Simulation summary

Zr2TiSnTe8 in #10 by rVV10 → bulk elastic modulus 30 GPa
WRu2Ir in Cmcm by DFT-r2SCAN → bulk elastic modulus 353 GPa
TiIrGe in P-62m by PET-MAD-S 1.6 (machine-learned potential) → bulk elastic modulus 178 GPa
HfZrO2 in #150 by DFT-PBEsol → bulk elastic modulus 221 GPa
CsCrSe2 in #166 by MACE-MPA-0 (machine-learned potential) → bulk elastic modulus 36 GPa
Y2PdAuAl4 in #38 by DFT-PBEsol → bulk elastic modulus 104 GPa
Ru3Ir2Co in #164 by DFT-PBEsol → bulk elastic modulus 332 GPa
Fe5Co4Si3 in #44 by SevenNet-0 (machine-learned potential) → bulk elastic modulus 208 GPa
Ca2GeTe3 in #71 by DFT-HSE06 → bulk elastic modulus 43 GPa
Fe6In2SnPb3 in Imm2 by DFT-PBEsol (remark: not the ground state) → bulk elastic modulus 95 GPa
RhNiCuGa in #216 by DFT-PBEsol → bulk elastic modulus 205 GPa
Ca3Hf2SnN6 in #12 by SevenNet-0 (machine-learned potential) → bulk elastic modulus 136 GPa